Computed values

an interstitial Cu in organosilicate glass (SiCOH) with a methyl-to-Si ratio of 1 (q = +2 e, Fermi level in mid-gap, arithmetic mean over the global-minimum sites of the cells) was studied in PBEsol on r2SCAN geometries (remark: not checked against measurements; the glass is a bond-switching model), where its E$_{sol}$ vs. bulk Cu equals 5.81 eV and its solution energy (atomic Cu reference) equals 1.73 eV.

Within TASK, an O vacancy with added N near the interface of amorphous SiO2 on amorphous InGaZnO4 (0.8 Å into the amorphous InGaZnO4 from interface 1) (remark: one site in one model; the passivant doesn't stay bonded at the defect; includes a wider rearrangement of the stack; an unsure charge correction; its depth differs with its charge; the same calculation in HSE06 missed its lab check) is found to have a Fermi level above the amorphous InGaZnO$_4$ VBM at which charge states +4 and +3 have equal formation energy of 1.04 eV.